Calculated properties

An O atom (bonded to 2 In and 2 Zn; to 2 In and 1 Zn without the defect; 2.48 Å from the defect) at an O vacancy holding one H (charge -1; as H on metal; the missing O was bonded to 1 In, 1 Ga and 1 Zn; nearest metals In at 1.5 Å, Ga at 1.7 Å, Zn at 1.9 Å, Zn at 3.4 Å and Zn at 3.4 Å) in low-density amorphous InGaZnO4 (5.24 g/cm³) was studied in LAK on r2SCAN geometries (remark: such values missed their lab check; a learned potential made the glass; metals trap two of the electrons, and in HSE06 such forms are almost never as stable as charge +1), where its oxygen-17 quadrupolar coupling C_Q equals 3.07 MHz. An O atom (bonded to 4 In; 2.91 Å from the defect) at an O vacancy (charge +2; the missing O was bonded to 3 In and 1 Zn; nearest metals In at 2.1 Å, In at 2.2 Å, Zn at 2.3 Å, In at 2.7 Å and Zn at 3.2 Å) in amorphous In-Zn-O with In:Zn = 2:1 was studied in HSE06 on r2SCAN geometries (remark: such values missed their lab check; a learned potential made the glass; includes a lasting rearrangement of the glass; the sign means little, as η is near 1), where its oxygen-17 quadrupolar coupling C_Q equals -1.39 MHz. An O atom (bonded to 4 In; 3.04 Å from the defect) at an O vacancy holding one H (charge -1; as H on metal; the missing O was bonded to 1 In, 1 Ga and 1 Zn; nearest metals Ga at 1.4 Å, In at 1.8 Å, Zn at 2.2 Å, In at 3.2 Å and Zn at 3.3 Å) in amorphous In-Ga-Zn-O (In:Ga:Zn = 4:2:3) was studied in LAK on r2SCAN geometries (remark: such values missed their lab check; a learned potential made the glass; it may ionize in a larger cell; metals trap two of the electrons, and in HSE06 such forms are almost never as stable as charge +1), where its oxygen-17 quadrupolar coupling C_Q equals -2.59 MHz. An O atom (bonded to 3 In and 1 Zn; 2.60 Å from the defect) at interstitial H (charge -1; as H on metal; nearest metals In at 1.8 Å, In at 2.1 Å, Zn at 2.2 Å, Zn at 2.8 Å and Ga at 3.0 Å) in amorphous In-Ga-Zn-O (In:Ga:Zn = 4:1:1) was studied in r²SCAN (remark: such values missed their lab check; a learned potential made the glass; the structure isn't a minimum in HSE06; usually not the lowest form at this charge), where its oxygen-17 quadrupolar coupling C_Q equals -3.62 MHz and its η (EFG) equals 0.59. An O atom (bonded to 3 In and 1 Ga; 3.98 Å from the defect) at interstitial H (charge -1; as H on metal; nearest metals In at 1.7 Å, In at 2.0 Å, Ga at 3.2 Å, Ga at 3.5 Å and In at 3.5 Å) in amorphous In-Ga-O with In:Ga = 1:1 was studied in r²SCAN (remark: such values missed their lab check; a learned potential made the glass; usually not the lowest form at this charge; includes a lasting rearrangement of the glass), where its oxygen-17 quadrupolar coupling C_Q equals -1.74 MHz and its η (EFG) equals 0.66. An O atom (bonded to 1 In and 2 Ga at 1.84 to 2.15 Å) in amorphous In-Ga-Zn-O (In:Ga:Zn = 1:1:2) (pristine, quenched model 6) was studied in r2SCAN with semicore states (remark: such values missed their lab check; a learned potential made the glass), where its oxygen-17 quadrupolar coupling C_Q equals -4.09 MHz.